Calculated properties

With r2SCAN meta-GGA, we obtain for SnZrO3 (space group No. 99) (ε_[110] = +0.5%, uniaxial) a lattice parameter a of 4.092 Å, a c of 4.332 Å, a volumetric mass density of 5.904 g cm⁻³, an average nearest-neighbor distance of 2.099 Å, a shortest Sn–neighbor distance in the first coordination shell of 2.431 Å and a distance from tin to the furthest atom in its first coordination sphere of 2.431 Å.
Calculations on NbMoCo (space group No. 8) with r2SCAN meta-GGA yield a lattice parameter a of 8.075 Å, a lattice parameter b of 7.516 Å, a c of 6.150 Å, a volumetric mass density of 9.352 g cm⁻³, an average nearest-neighbor distance of 2.541 Å and a ∠(a, c) of the conventional cell of 109.4 °.